{"compound": "InGaY4N6", "space_group": "Cm", "method": "DFT (PBEsol)", "remark": "without LO-TO splitting", "ω_max(Γ) [cm^-1]": 635}
{"compound": "AlTa8", "space_group": "I4/mmm", "system": "+0.5% (001) biaxial strain", "method": "EAM (force field)", "energy relative to the unstrained structure [meV atom⁻¹]": 0.556, "mean in-plane stress (negative in compression) [GPa]": 0.984}